| Formula | Space group | System | Theory | Remark | E_f [eV per atom] | experiment |
|---|---|---|---|---|---|---|
| monoclinic AgBi2S3Cl | P21/m, #11 | - | PET-OMat-S (machine-learned potential) | - | -0.45 | - |
| Nb3GaN | Cmcm | - | DFT-PBEsol | - | -0.81 | - |
| PtAu4Ag4 | I4/mmm | - | DFT-HSE06 | doubtful: it includes the strain energy of another functional's geometry | -0.05 | - |
| M-GdNbO4 | - | - | MACE-MPA-0 (machine-learned potential) | - | -3.25 | - |
| orthorhombic La4PtNiPd2 intermetallic | Pmm2, #25 | - | SOGGA | - | -0.68 | - |
| A15 Zr3Au | - | - | optB88-vdW | doubtful: it includes the strain energy of another functional's geometry | -0.37 | - |
| VMo3 | Fm-3m | - | OFR2 | doubtful: it includes the strain energy of another functional's geometry | -0.10 | - |
| orthorhombic Cs2PtBi2 intermetallic | Cmcm, #63 | - | PET-OMat-S (machine-learned potential) | - | -0.34 | - |
| monoclinic Ta2Pt4Ni3 intermetallic | C2/m, #12 | - | DFT-r2SCAN | - | -0.57 | - |
| triclinic SnPbSi8Ge8C2 | P1, #1 | - | DFT-PBEsol | - | 0.24 | - |
| Ta8SeS3 | I4mm | - | rev-vdW-DF2 | - | -0.61 | - |
| trigonal Li2SiF6 | P321, #150 | - | SevenNet-l3i5+D3(BJ) (machine-learned potential) | - | -3.20 | formation enthalpy -2880 kJ/mol (298.15 K) |
| orthorhombic samarium cobalt germanide (SmCoGe) | Pnma, #62 | - | MACE-MPA-0 (machine-learned potential) | - | -0.61 | - |
| NiPSe3 | C2/m | sheet, 1 layer | DFT-r2SCAN | not the ground state; doubtful: it includes the strain energy of another functional's geometry | -0.26 | - |
| rhombohedral tin mercury sulfide (SnHgS2) | R-3m, #166 | - | rMS-RPBEl | doubtful: it includes the strain energy of another functional's geometry | -0.21 | - |
| Sn3Ge3S4Te2 | Cm | - | AM05 | doubtful: it includes the strain energy of another functional's geometry | -0.32 | - |